DFT results

Q: What does DFT-LDA give for an R-type MoSe₂ homobilayer with AbA BcB stacking (registry given bottom first, anions in caps, applied E_z = D/ε0 with z pointing up, frozen ions) (remark: not checked against measurements)?
A: The out-of-plane electronic polarisability per unit area over ε_0 (gradient of the potential step against field) is 11.26 angstrom.

Task: estimate the rev-vdW-DF2 result for a parallel-stacked WS₂-on-MoS₂ heterobilayer in the AbA CaC configuration (registry given from bottom to top, anions as capital letters, strained to the same lattice parameter, out-of-plane external E-field D/ε0, upward taken as positive, nuclei clamped) (remark: not checked against measurements).
Answer: out-of-plane electronic polarisability per unit area over ε_0 (gradient of the potential step against field) 10.41 angstrom